Calculated properties

formula & symmetry & theory & remark & result \\
\hline
YNiMnZn & #160 & SevenNet-l3i5 (machine-learned potential) & doubtful: it relaxed to a cell whose proportions differ from the given one's by over 8% & G$_{Hill}$ 24.25 GPa; VRH Young's modulus 66.72 GPa; single-crystal elastic constant C11 144.3 GPa; single-crystal elastic constant C12 77.75 GPa; single-crystal elastic constant C13 82.08 GPa; single-crystal elastic constant C33 84.23 GPa \\
ordered In$_{0.4}$Al$_{0.6}$As & #119 & r²SCAN & - & G$_{Hill}$ 37.72 GPa; VRH Young's modulus 95.64 GPa; single-crystal elastic constant C11 127.5 GPa; single-crystal elastic constant C12 27.69 GPa; single-crystal elastic constant C13 51.65 GPa \\
CoAg$_2$SnTe$_4$ & #121 & SevenNet-l3i5 (machine-learned potential) & not the ground state & G$_{Hill}$ 7.52 GPa; VRH Young's modulus 21.24 GPa; single-crystal elastic constant C11 45.89 GPa; single-crystal elastic constant C12 36.57 GPa; single-crystal elastic constant C13 37.42 GPa; single-crystal elastic constant C33 50.73 GPa \\
B$_4$NP$_2$As & #8 & GGA-PBEsol & - & G$_{Hill}$ 146.1 GPa; VRH Young's modulus 346.9 GPa; Poisson's ratio (Voigt–Reuss–Hill average) 0.187; empirically predicted hardness H$_V$ 22.06 GPa; polycrystalline P-wave velocity 9.920 km s⁻¹ \\
ordered Ta$_5$Si$_{0.5}$Ge$_{0.5}$ & #12 & PET-OMat-S (machine-learned potential) & - & G$_{Hill}$ 49.16 GPa; VRH Young's modulus 135.4 GPa; frequency of the highest optical mode at Γ in the computed cell 289.6 cm^-1; Poisson's ratio (Voigt–Reuss–Hill average) 0.377; polycrystalline P-wave velocity 4.075 km s⁻¹; transverse elastic wave velocity in the polycrystal 1.809 km s⁻¹ \\
Hf4C3N & P4/mmm & PET-MAD-S 1.6 (machine-learned potential) & - & G$_{Hill}$ 173.1 GPa; VRH Young's modulus 412.3 GPa; single-crystal elastic constant C11 442.8 GPa; single-crystal elastic constant C12 151.1 GPa; single-crystal elastic constant C13 77.69 GPa; single-crystal elastic constant C33 503.5 GPa \\
HgPb$_2$Br$_4$ & #12 & PET-OMAD-S (machine-learned potential) & - & G$_{Hill}$ 4.17 GPa; VRH Young's modulus 10.68 GPa; Poisson's ratio (Voigt–Reuss–Hill average) 0.281; polycrystalline P-wave velocity 1.521 km s⁻¹; transverse elastic wave velocity in the polycrystal 0.840 km s⁻¹; elastic-constant Debye temperature T$_D$ 83.24 K \\
Cs$_3$AuBr$_2$ & #139 & MACE-MPA-0 (machine-learned potential) & - & G$_{Hill}$ 3.67 GPa; VRH Young's modulus 9.59 GPa; single-crystal elastic constant C11 13.04 GPa; single-crystal elastic constant C12 8.41 GPa; single-crystal elastic constant C13 2.86 GPa; single-crystal elastic constant C33 20.61 GPa \\
Li$_3$PS$_3$ & #160 & SevenNet-l3i5 (machine-learned potential) & - & G$_{Hill}$ 7.00 GPa; VRH Young's modulus 19.14 GPa; single-crystal elastic constant C11 38.00 GPa; single-crystal elastic constant C12 10.13 GPa; single-crystal elastic constant C13 19.22 GPa; single-crystal elastic constant C33 47.27 GPa \\
CaZrBi2 & R-3m & PET-OMat-S (machine-learned potential) & - & G$_{Hill}$ 19.67 GPa; VRH Young's modulus 51.87 GPa; single-crystal elastic constant C11 70.02 GPa; single-crystal elastic constant C12 28.39 GPa; single-crystal elastic constant C13 42.27 GPa; single-crystal elastic constant C33 63.69 GPa \\
ZnHg$_4$STe$_4$ & #44 & GGA-PBEsol & - & G$_{Hill}$ 15.00 GPa; VRH Young's modulus 40.63 GPa; Poisson's ratio (Voigt–Reuss–Hill average) 0.354; polycrystalline P-wave velocity 2.969 km s⁻¹; transverse elastic wave velocity in the polycrystal 1.411 km s⁻¹; elastic-constant Debye temperature T$_D$ 150.3 K \\
MgYAu2Ga2 & P-3m1 & PET-OMat-S (machine-learned potential) & - & G$_{Hill}$ 30.15 GPa; VRH Young's modulus 80.44 GPa; single-crystal elastic constant C11 154.3 GPa; single-crystal elastic constant C12 81.31 GPa; single-crystal elastic constant C13 54.63 GPa; single-crystal elastic constant C33 85.81 GPa \\
Sr$_2$MgCdAl$_8$ & #71 & SevenNet-l3i5 (machine-learned potential) & - & G$_{Hill}$ 18.77 GPa; VRH Young's modulus 49.91 GPa; frequency of the highest optical mode at Γ in the computed cell 306.6 cm^-1; alloy formation enthalpy from the P6/mmm parent compounds SrMgAl$_4$ and SrCdAl$_4$ -5.261 meV per atom; Poisson's ratio (Voigt–Reuss–Hill average) 0.329; polycrystalline P-wave velocity 4.783 km s⁻¹ \\
BaFeSO6 & P312 & GGA-PBEsol & - & G$_{Hill}$ 55.15 GPa; VRH Young's modulus 144.2 GPa; single-crystal elastic constant C11 256.0 GPa; single-crystal elastic constant C12 109.2 GPa; single-crystal elastic constant C13 62.37 GPa; single-crystal elastic constant C33 176.6 GPa \\
Mg$_3$Zn$_3$Se$_5$Te & #156 & PET-OMAD-S (machine-learned potential) & - & G$_{Hill}$ 17.53 GPa; VRH Young's modulus 47.19 GPa; single-crystal elastic constant C11 75.50 GPa; single-crystal elastic constant C12 41.22 GPa; single-crystal elastic constant C13 34.14 GPa; single-crystal elastic constant C33 89.11 GPa \\
ordered Ga$_{0.25}$Al$_{0.75}$N & #8 & PET-OMAD-S (machine-learned potential) & - & G$_{Hill}$ 110.2 GPa; VRH Young's modulus 277.4 GPa; Poisson's ratio (Voigt–Reuss–Hill average) 0.258; empirically predicted hardness H$_V$ 16.64 GPa; polycrystalline P-wave velocity 9.185 km s⁻¹; transverse elastic wave velocity in the polycrystal 5.243 km s⁻¹ \\
BaLa$_3$Zn$_2$ & #99 & r²SCAN & - & G$_{Hill}$ 17.66 GPa; VRH Young's modulus 43.68 GPa; single-crystal elastic constant C11 53.89 GPa; single-crystal elastic constant C12 21.91 GPa; single-crystal elastic constant C13 14.07 GPa; single-crystal elastic constant C33 43.86 GPa \\
chalcopyrite BeSnP$_2$ & - & r²SCAN & - & G$_{Hill}$ 55.21 GPa; VRH Young's modulus 134.4 GPa; single-crystal elastic constant C11 132.9 GPa; single-crystal elastic constant C12 53.52 GPa; single-crystal elastic constant C13 51.57 GPa \\
TaNb$_2$ & #65 & PET-OMat-S (machine-learned potential) & - & G$_{Hill}$ 14.33 GPa; VRH Young's modulus 41.83 GPa; Poisson's ratio (Voigt–Reuss–Hill average) 0.460; polycrystalline P-wave velocity 4.167 km s⁻¹; transverse elastic wave velocity in the polycrystal 1.136 km s⁻¹; elastic-constant Debye temperature T$_D$ 146.4 K \\
trigonal Na₂ThBr₃Cl₃ & P31m & vdW-DF2 & - & G$_{Hill}$ 6.28 GPa; VRH Young's modulus 16.25 GPa; frequency of the highest optical mode at Γ in the computed cell 247.9 cm^-1; alloy formation enthalpy from the P$\bar{3}$1m parent compounds Na$_2$ThBr$_6$ and Na$_2$ThCl$_6$ 1.315 meV per atom; Poisson's ratio (Voigt–Reuss–Hill average) 0.293 \\
Pt$_4$Ag$_6$LiAu & #139 & r²SCAN & - & G$_{Hill}$ 40.89 GPa; VRH Young's modulus 111.6 GPa; single-crystal elastic constant C11 174.3 GPa; single-crystal elastic constant C12 131.1 GPa; single-crystal elastic constant C13 116.0 GPa; single-crystal elastic constant C33 168.9 GPa \\
RbCa$_2$BO$_3$Br$_2$ & #155 & SevenNet-l3i5 (machine-learned potential) & - & G$_{Hill}$ 4.74 GPa; VRH Young's modulus 12.19 GPa; single-crystal elastic constant C11 36.84 GPa; single-crystal elastic constant C12 15.60 GPa; single-crystal elastic constant C13 6.88 GPa; single-crystal elastic constant C33 4.28 GPa \\
AgIn$_2$PS$_2$ & #119 & DFT-LDA & - & G$_{Hill}$ 20.26 GPa; VRH Young's modulus 55.52 GPa; single-crystal elastic constant C11 107.9 GPa; single-crystal elastic constant C12 43.34 GPa; single-crystal elastic constant C13 62.37 GPa \\
K$_2$Li$_2$Cd$_2$Se$_3$S & #5 & PET-MAD-S 1.6 (machine-learned potential) & - & G$_{Hill}$ 7.45 GPa; VRH Young's modulus 20.23 GPa; Poisson's ratio (Voigt–Reuss–Hill average) 0.357; polycrystalline P-wave velocity 2.953 km s⁻¹; transverse elastic wave velocity in the polycrystal 1.393 km s⁻¹; elastic-constant Debye temperature T$_D$ 158.9 K \\
RbSr$_2$TaO$_5$ & #71 & PET-OMat-S (machine-learned potential) & - & G$_{Hill}$ 50.24 GPa; VRH Young's modulus 128.3 GPa; Poisson's ratio (Voigt–Reuss–Hill average) 0.277; polycrystalline P-wave velocity 5.285 km s⁻¹; transverse elastic wave velocity in the polycrystal 2.937 km s⁻¹; elastic-constant Debye temperature T$_D$ 382.4 K \\
Al$_2$NP & #156 & PET-OMAD-S (machine-learned potential) & - & G$_{Hill}$ 50.94 GPa; VRH Young's modulus 133.3 GPa; single-crystal elastic constant C11 169.0 GPa; single-crystal elastic constant C12 81.92 GPa; single-crystal elastic constant C13 80.17 GPa; single-crystal elastic constant C33 229.9 GPa \\
ZrAsSe & Immm & MACE-MPA-0 (machine-learned potential) & - & G$_{Hill}$ 49.91 GPa; VRH Young's modulus 123.1 GPa; Poisson's ratio (Voigt–Reuss–Hill average) 0.234; polycrystalline P-wave velocity 4.718 km s⁻¹; transverse elastic wave velocity in the polycrystal 2.781 km s⁻¹; elastic-constant Debye temperature T$_D$ 332.4 K \\
In$_2$Ga$_5$As$_7$ & #119 & GGA-PBEsol & - & G$_{Hill}$ 36.45 GPa; VRH Young's modulus 91.94 GPa; single-crystal elastic constant C11 118.8 GPa; single-crystal elastic constant C12 25.40 GPa; single-crystal elastic constant C13 47.45 GPa; single-crystal elastic constant C33 98.78 GPa \\
Cd6ZrO8 & Fm-3m & GGA-PBEsol & - & G$_{Hill}$ 43.37 GPa; VRH Young's modulus 116.6 GPa; single-crystal elastic constant C11 181.9 GPa; single-crystal elastic constant C12 96.42 GPa; single-crystal elastic constant C44 43.80 GPa; Poisson's ratio (Voigt–Reuss–Hill average) 0.344 \\
NiW$_3$B$_4$ & #8 & PET-OMat-S (machine-learned potential) & - & G$_{Hill}$ 127.9 GPa; VRH Young's modulus 337.8 GPa; frequency of the highest optical mode at Γ in the computed cell 722.4 cm^-1; Poisson's ratio (Voigt–Reuss–Hill average) 0.321; polycrystalline P-wave velocity 6.007 km s⁻¹; transverse elastic wave velocity in the polycrystal 3.086 km s⁻¹ \\
Cd$_2$HgZnTe$_4$ & #115 & PET-OMAD-S (machine-learned potential) & - & G$_{Hill}$ 15.09 GPa; VRH Young's modulus 40.44 GPa; single-crystal elastic constant C11 65.06 GPa; single-crystal elastic constant C12 24.25 GPa; single-crystal elastic constant C13 36.47 GPa; single-crystal elastic constant C33 54.77 GPa \\
Au$_2$AgSn & #6 & MACE-MPA-0 (machine-learned potential) & doubtful & G$_{Hill}$ 11.62 GPa; VRH Young's modulus 33.08 GPa; Poisson's ratio (Voigt–Reuss–Hill average) 0.424; polycrystalline P-wave velocity 2.657 km s⁻¹; transverse elastic wave velocity in the polycrystal 0.966 km s⁻¹; elastic-constant Debye temperature T$_D$ 119.0 K \\